At the DFT-PBE level, Si2GeN4 in P21/m shows a bulk modulus B_0 of 213 GPa.
At the SevenNet-0 (machine-learned potential) level, Co2Ge3PdTi3 in Amm2 shows a bulk modulus B_0 of 148 GPa.
At the PET-OMAD-S (machine-learned potential) level, CIn2NSc6 in Fm-3m shows a bulk modulus B_0 of 103 GPa.
According to DFT (LDA), SnSiC2 in P-4m2 has a bulk modulus B_0 of 182 GPa.
At the PET-OMat-S (machine-learned potential) level, Hf3N4Zr in C2/m shows a bulk modulus B_0 of 249 GPa.
According to SevenNet-l3i5 (machine-learned potential), AlGaP2 in P-4m2 has a bulk modulus B_0 of 81 GPa.
At the PBE+D3 level, Ag3BiIn2O6 in C2/m shows a bulk modulus B_0 of 105 GPa.
According to PET-MAD-S 1.6 (machine-learned potential), Sn2Ge3S2Te3 in Cm has a bulk modulus B_0 of 29 GPa.
According to SevenNet-0 (machine-learned potential), Ga2InO6Sc in R3 has a bulk modulus B_0 of 161 GPa.
According to EAM (force field), L12 AlCu3 has a bulk modulus B_0 of 155 GPa.
At the PET-OMAD-S (machine-learned potential) level, AlAs4GaIn8P6 in P1 shows a bulk modulus B_0 of 62 GPa.
According to PET-OMAD-S (machine-learned potential), Ca5La3Sr6 in Pm has a bulk modulus B_0 of 16 GPa.